Computed values

## low-cristobalite SiO2 (101) facet terminated by single silanols at 4.9/nm², C atom (in C6H17HfN2S; bonded to 3 H and N; one of 2 alike) of the adsorbed product of the step O-Hf(NEtMe)3* + H2S → O-Hf(NEtMe)2(SH)* + HNEtMe (earlier: Hf(NEtMe)4 binds at O-H and loses NEtMe as HNEtMe), surface coverage 0.61 nm⁻²
r²SCAN+rVV10 results
remark: the product may have lower forms
shortest bond length C-H: 1.09 Å
longest bond length C-H: 1.10 Å
bond length C-N: 1.45 Å
height above the adsorbate-free surface's top heavy atom: 3.9 Å

## clean (1-102) face of Al2O3 in the alpha phase, C atom (bonded to 3 H and C) of intact adsorbed EtSH, surface coverage 0.82 nm⁻²
r²SCAN+rVV10 results
remark: at best metastable, as a reacted form is lower
shortest bond length C-H: 1.09 Å
longest bond length C-H: 1.10 Å
bond length C-C: 1.52 Å
height above the adsorbate-free surface's top heavy atom: 2.2 Å